DFT results

- monoclinic InNiGe in P21/m: r²SCAN cell volume per atom 17.9 Å^3/atom